amorphous oxide of In and Zn in the atomic ratio 2:1, O atom (of a hydroxyl; neighbours Zn at 2.08 Å (which has 5 O), In at 2.24 Å (5 O), Zn at 2.26 Å (5 O); H at 0.980 Å; 0.98 Å from the defect) at interstitial H (charge -1; as a hydroxyl; nearest metals Zn at 2.5 Å, Zn at 2.6 Å, In at 2.6 Å, In at 2.6 Å and In at 2.8 Å)
functional: DFT (r2SCAN)
remark: not checked against measurements; a learned potential made the glass; it may ionize in a larger cell; metals trap two of the electrons, and in HSE06 such forms are almost never as stable as charge +1; includes a lasting rearrangement of the glass; without the cell's charged background, about 0.2 eV higher per unit of positive charge; with the core hole its sign may differ
initial-state contribution to the O 1s binding energy shift from the average over O atoms in the defect-free film: 0.50 eV
initial-state contribution to the O 1s binding energy shift, referenced to the same atom with no defect present: 0.59 eV

amorphous oxide of In and Ga in the atomic ratio 3:1, O atom (bonded to 1 In and 2 Ga; 3.79 Å from the defect) at interstitial H (charge +1; as a hydroxyl; nearest metals In at 2.6 Å, In at 2.7 Å, In at 2.8 Å, Ga at 2.9 Å and In at 3.5 Å)
functional: DFT (r2SCAN)
remark: not checked against measurements; a learned potential made the glass; without the cell's charged background, about 0.2 eV higher per unit of positive charge; with the core hole its sign may differ
initial-state contribution to the O 1s binding energy shift from the average over O atoms in the defect-free film: 0.42 eV
initial-state contribution to the O 1s binding energy shift, referenced to the same atom with no defect present: 0.07 eV

amorphous In-Ga-Zn oxide (In:Ga:Zn = 2:3:1), O atom (bonded to 1 In, 1 Ga and 1 Zn; 3.90 Å from the defect) at interstitial H (charge -1; as a hydroxyl; nearest metals Zn at 2.5 Å, Ga at 2.5 Å, Ga at 2.6 Å, Ga at 2.8 Å and Ga at 3.2 Å)
functional: DFT (r2SCAN)
remark: not checked against measurements; a learned potential made the glass; metals trap two of the electrons, and in HSE06 such forms are almost never as stable as charge +1; without the cell's charged background, about 0.2 eV higher per unit of positive charge; with the core hole its sign may differ
initial-state contribution to the O 1s binding energy shift from the average over O atoms in the defect-free film: -0.10 eV
initial-state contribution to the O 1s binding energy shift, referenced to the same atom with no defect present: 0.05 eV

In2O3 in the amorphous phase, O atom (bonded to 3 In; 3.42 Å from the defect) at interstitial H (charge +1; as a hydroxyl; nearest metals In at 2.7 Å, In at 2.8 Å, In at 3.1 Å, In at 3.2 Å and In at 3.2 Å)
functional: DFT (r2SCAN)
remark: not checked against measurements; a learned potential made the glass; includes a lasting rearrangement of the glass; without the cell's charged background, about 0.2 eV higher per unit of positive charge; with the core hole its sign may differ
initial-state contribution to the O 1s binding energy shift from the average over O atoms in the defect-free film: -0.18 eV
initial-state contribution to the O 1s binding energy shift, referenced to the same atom with no defect present: -0.02 eV

amorphous InGaZnO4 of low density (4.75 g/cm³), O atom (bonded to 4 Zn; 3.71 Å from the defect) at an O vacancy holding two H (charge +2; as one H on metal and a hydroxyl; the missing O was bonded to 1 In and 3 Zn; nearest metals Zn at 1.9 Å, In at 1.9 Å, Zn at 2.0 Å, Zn at 3.1 Å and Zn at 3.2 Å)
functional: DFT (r2SCAN)
remark: not checked against measurements; a learned potential made the glass; without the cell's charged background, about 0.2 eV higher per unit of positive charge; with the core hole its sign may differ
initial-state contribution to the O 1s binding energy shift from the average over O atoms in the defect-free film: 0.33 eV
initial-state contribution to the O 1s binding energy shift, referenced to the same atom with no defect present: 0.31 eV

amorphous oxide with a metal composition of In:Ga:Zn = 5:1:6, O atom (bonded to 2 In and 1 Zn; 2.49 Å from the defect) at an O vacancy holding one H (charge +1; as H on metal; the missing O was bonded to 2 In and 2 Zn; nearest metals Zn at 2.0 Å, In at 2.3 Å, Zn at 2.4 Å, In at 2.5 Å and Zn at 2.9 Å)
functional: DFT (r2SCAN)
remark: not checked against measurements; a learned potential made the glass; without the cell's charged background, about 0.2 eV higher per unit of positive charge; with the core hole its sign may differ
initial-state contribution to the O 1s binding energy shift from the average over O atoms in the defect-free film: 0.06 eV
initial-state contribution to the O 1s binding energy shift, referenced to the same atom with no defect present: 0.27 eV

amorphous oxide of In and Ga in the atomic ratio 2:1, O atom (bonded to 3 In; 3.95 Å from the defect) at interstitial H (charge -1; as H on metal; nearest metals Ga at 1.5 Å, Ga at 2.6 Å, Ga at 2.9 Å, In at 2.9 Å and In at 3.3 Å)
functional: DFT (r2SCAN)
remark: not checked against measurements; a learned potential made the glass; usually not the lowest form at this charge; includes a lasting rearrangement of the glass; without the cell's charged background, about 0.2 eV higher per unit of positive charge; with the core hole its sign may differ
initial-state contribution to the O 1s binding energy shift from the average over O atoms in the defect-free film: -0.76 eV
initial-state contribution to the O 1s binding energy shift, referenced to the same atom with no defect present: -0.20 eV

amorphous In-Ga-Zn oxide (In:Ga:Zn = 2:1:3), O atom (bonded to 1 In and 3 Zn; 2.91 Å from the defect) at interstitial H (charge -1; as H on metal; nearest metals Ga at 1.7 Å, Zn at 2.0 Å, Zn at 2.4 Å, Zn at 2.8 Å and Zn at 3.2 Å)
functional: DFT (r2SCAN)
remark: not checked against measurements; a learned potential made the glass; usually not the lowest form at this charge; without the cell's charged background, about 0.2 eV higher per unit of positive charge; with the core hole its sign may differ
initial-state contribution to the O 1s binding energy shift from the average over O atoms in the defect-free film: -0.13 eV
initial-state contribution to the O 1s binding energy shift, referenced to the same atom with no defect present: -0.07 eV

amorphous oxide with a metal composition of In:Ga:Zn = 4:1:1, O atom (bonded to 1 In, 1 Ga and 1 Zn; 3.89 Å from the defect) at interstitial H (charge +1; as a hydroxyl; nearest metals Zn at 2.5 Å, In at 2.6 Å, Ga at 2.6 Å, In at 2.7 Å and In at 3.0 Å)
functional: DFT (r2SCAN)
remark: not checked against measurements; a learned potential made the glass; without the cell's charged background, about 0.2 eV higher per unit of positive charge; with the core hole its sign may differ
initial-state contribution to the O 1s binding energy shift from the average over O atoms in the defect-free film: 0.12 eV
initial-state contribution to the O 1s binding energy shift, referenced to the same atom with no defect present: 0.14 eV

amorphous oxide with a metal composition of In:Ga:Zn = 2:1:1, O atom (bonded to 1 In, 1 Ga and 2 Zn; 2.67 Å from the defect) at an O vacancy (charge +2; the missing O was bonded to 2 In and 1 Ga; nearest metals In at 2.2 Å, Ga at 2.7 Å, Zn at 2.7 Å, In at 2.7 Å and Zn at 3.0 Å)
functional: DFT (r2SCAN)
remark: not checked against measurements; a learned potential made the glass; without the cell's charged background, about 0.2 eV higher per unit of positive charge; with the core hole its sign may differ
initial-state contribution to the O 1s binding energy shift from the average over O atoms in the defect-free film: 1.03 eV
initial-state contribution to the O 1s binding energy shift, referenced to the same atom with no defect present: 0.47 eV

amorphous oxide of Ga and Zn in the atomic ratio 5:1, O atom (bonded to 4 Ga; 3.63 Å from the defect) at interstitial H (charge -1; as H on metal; nearest metals Ga at 1.6 Å, Ga at 2.5 Å, Ga at 2.8 Å, Ga at 3.0 Å and Ga at 3.3 Å)
functional: DFT (r2SCAN)
remark: not checked against measurements; a learned potential made the glass; usually not the lowest form at this charge; without the cell's charged background, about 0.2 eV higher per unit of positive charge; with the core hole its sign may differ
initial-state contribution to the O 1s binding energy shift from the average over O atoms in the defect-free film: -0.48 eV
initial-state contribution to the O 1s binding energy shift, referenced to the same atom with no defect present: -0.30 eV

amorphous oxide with a metal composition of In:Ga:Zn = 1:3:6, O atom (bonded to 1 Ga and 2 Zn; 2.56 Å from the defect) at interstitial H (charge +1; as a hydroxyl; nearest metals Ga at 2.4 Å, Zn at 2.4 Å, Zn at 2.6 Å, Ga at 3.2 Å and Zn at 3.4 Å)
functional: DFT (r2SCAN)
remark: not checked against measurements; a learned potential made the glass; without the cell's charged background, about 0.2 eV higher per unit of positive charge; with the core hole its sign may differ
initial-state contribution to the O 1s binding energy shift from the average over O atoms in the defect-free film: -0.31 eV
initial-state contribution to the O 1s binding energy shift, referenced to the same atom with no defect present: 0.13 eV